regular Al-O bond near the interface of Al2O3 on GaN(0001), 1.1 Å into the amorphous Al2O3 from interface 2, the N face, (000-1), of GaN against Al2O3, total charge 0, reaction: Al-O + H2 → Al-H + H-O by RPBE (remark: one path at one site in one model; not checked against measurements) -> relative energy of the initial state (zero: separated neutral site and H2 gas molecule) 1.21 eV, transition-state energy relative to the isolated neutral site and gas-phase H2 3.03 eV, formation energy of the final state from the neutral site and gas-phase H2 2.74 eV